- Ge6STe5 (P1), Cu substituting for Ge (site 4 of 6), 1 in 12: AM05 (remark: doubtful: it includes the strain energy of another functional's geometry) substitution energy 0.51 eV
- TiWC (P3m1): DFT (PBE) density of states within about 0.4 eV of the Fermi level 0.449 states/eV per atom